{"compound": "B₅P₃As₂", "space_group": "R3m, no. 160", "system": "Liᵢ×, 40 atoms/cell", "method": "r2SCAN", "maximum host-atom displacement [Å]": 0.056}